Within r²SCAN+rVV10, the reaction Al-N + H2 → Al-H + H-N of one molecule with one Al-N bond in amorphous Al3O3N (at one 2.04 Å bond picked for a low transition state, with the attacked Al bonded to 1 O and 3 N, and the leaving N to 4 Al at angles of 107°, 110° and 112° to the bond, in the product) (remark: a learned potential made the glass) is found to have a Bader charge on the attacked Al atom of 2.38 e, a partial charge (Bader) on the leaving N of -2.01 e, a Bader charge of the molecule's attacking hydrogen of -0.74 e and a Bader charge on the transferred H atom of 0.38 e. Within r²SCAN+rVV10, the reaction Al-O + H2 → Al-H + H-O of one molecule with one Al-O bond in Zr2Al2O7 in the amorphous state (at one 1.86 Å bond picked for a low transition state, with the attacked Al bonded to 5 O, and the leaving O to 2 Al and 2 Zr at angles of 90°, 132° and 140° to the bond, before the molecule comes) (remark: a learned potential made the glass) is found to have a Bader charge on the attacked Al atom of 2.50 e and a partial charge (Bader) on the leaving O of -1.53 e.